Simulation summary

crystal; symmetry; system; method; remark; result
rhombohedral ZrCaN2; R-3m; p-type carriers; HSE06 + SOC; -; "Seebeck coefficient at 900 K (doping 1e+18 per cm³) 631 μV/K; Seebeck coefficient at 900 K (doping 1e+19 per cm³) 434 μV/K; Seebeck coefficient at 900 K (doping 1e+20 per cm³) 246 μV/K; Seebeck coefficient at 900 K (doping 1e+21 per cm³) 115 μV/K"
monoclinic SnTi3O8; P2; p-type carriers; r2SCAN + SOC; -; "Seebeck coefficient at 300 K (doping 1e+18 per cm³) 677 μV/K; Seebeck coefficient at 300 K (doping 1e+19 per cm³) 480 μV/K; Seebeck coefficient at 300 K (doping 1e+20 per cm³) 293 μV/K; Seebeck coefficient at 300 K (doping 1e+21 per cm³) 155 μV/K"
rhombohedral InCdSbSe; R3m; -; HSE06 + SOC; -; "undoped conductivity over relaxation time (300 K) 0.017 ×10¹⁸ per Ω m s; undoped conductivity over relaxation time (600 K) 0.27 ×10¹⁸ per Ω m s; undoped conductivity over relaxation time (900 K) 0.84 ×10¹⁸ per Ω m s"
monoclinic Fe2Ba2LiN3; C2/c; 300 K; r²SCAN; -; "median free path (heat carriers) 28 nm; median speed (heat carriers) 2.3 km/s; median lifetime (heat carriers) 12 ps"
SmSnF7; P21/c; -; HSE06; -; "electronic permittivity 2.12; refractive index 1.46; birefringence 0.005; reflectance below the gap 0.035; electronic polarisability 8.89 Å³ per formula unit"
parkerite-type Bi2Pd3Se2; -; n-type carriers; r2SCAN + SOC; The undoped crystal's own electrons and holes change the coefficient by 10 μV/K or more up to 10²¹ per cm³ at 300 K, up to 10²¹ at 600 K and up to 10²¹ at 900 K, and the second set's often at heavier doping and lower temperature too. Those values hang on the overlap, and on giving electrons and holes the same relaxation time. r2SCAN can close a real gap. HSE06 gives these bands no gap; "Seebeck coefficient at 600 K (doping 1e+18 per cm³) -11 μV/K; Seebeck coefficient at 600 K (doping 1e+19 per cm³) -11 μV/K; Seebeck coefficient at 600 K (doping 1e+20 per cm³) -10 μV/K; Seebeck coefficient at 600 K (doping 1e+21 per cm³) -3 μV/K"
tetragonal Be4BaLi2O6; P4/ncc; 300 K; r²SCAN; -; "frequency below which heat is carried in 100 nm grains (50%) 86 cm-1; frequency below which heat is carried in 100 nm grains (90%) 407 cm-1"
Sr6Ni5O15; R32; -; r2SCAN+U and HSE06; -; "strongest infrared line 569 cm-1; strongest infrared line's intensity 2362 km/mol; total infrared intensity 14503 km/mol; highest polar longitudinal frequency 697 cm-1"